Calculated properties

At the DFT (r2SCAN) level, Zn6CuZr2 [P-3m1] shows a Zr 4d PDOS per atom integrated over occupied states of 3.6, a zirconium 4d band centre (filled states only, Fermi level at zero) of -1.63 eV, a Cu 3d PDOS per atom integrated over occupied states of 9.8, a copper 3d band centre (filled states only, Fermi level at zero) of -3.29 eV, a Zn 3d PDOS per atom integrated over occupied states of 10 and a zinc 3d band centre (filled states only, Fermi level at zero) of -7.46 eV.
At the DFT (r2SCAN) level, In4IrY [Cmcm] shows an In 5p PDOS per atom integrated over occupied states of 2.1 and an indium 5p band centre (filled states only, Fermi level at zero) of -3.36 eV.
According to r2SCAN+rVV10, Sc4NIBr4 [C2/m] has a Sc 3d PDOS per atom integrated over occupied states of 1.8, a scandium 3d band centre (filled states only, Fermi level at zero) of -2.82 eV, a N 2p PDOS per atom integrated over occupied states of 4.2, a nitrogen 2p band centre (filled states only, Fermi level at zero) of -4.77 eV, an I 5p PDOS per atom integrated over occupied states of 5.4 and an iodine 5p band centre (filled states only, Fermi level at zero) of -4.44 eV.
At the DFT (r2SCAN) level, IrBaTeO6 [P312] shows a Ba 5p PDOS per atom integrated over occupied states of 5.9, a VBM-referenced center of mass of the occupied Ba 5p partial DOS of -11.73 eV, an Ir 5d PDOS per atom integrated over occupied states of 6.7, a VBM-referenced center of mass of the occupied Ir 5d partial DOS of -3.36 eV, a Te 5s PDOS per atom integrated over occupied states of 0.8 and a VBM-referenced center of mass of the occupied Te 5s partial DOS of -10.44 eV.